First-principles data

Calculations on Mg on Cu's site in SrCuSbOSe2 [P21/m] (in the growth that favours it most) with r2SCAN with HSE06 band edges yield an E_form (EF at midgap) of 1.67 eV.

With r2SCAN+rVV10 with HSE06 band edges, we obtain for a titanium atom occupying a tantalum lattice site (TiTa) in cubic silver tantalum sulfide (Ag3TaS4) [P-43m, cubic] (in the growth that favours it most) (remark: further charges may be stable) an E_form (EF at midgap) of 0.14 eV.